- GaAu₆Sr₄Si (Fmm2, orthorhombic): PET-MAD-S 1.6 (machine-learned potential) (remark: doubtful: the cell and its end members may not have kept one structure) energy of mixing from Sr2Au3Ga and Sr2Au3Si in the Pmm2 structure 1.319 meV/atom